DFT results

crystal, case, functional, remark, minimum bond length from adsorbed-species chlorine to surface iridium [Å], d_max(Cl-Si) within the adsorbate [Å], length of the Si–H bond in the adsorbed state [Å]
SiH2Cl2* on Si-terminated IrSi(011) (b < a < c) at a preadsorbed Ir coverage of 19.1 nm⁻², 1.57 nm² cell, rev-vdW-DF2, the surface itself rearranges; it may split as it lands, 2.53, 2.10, 1.48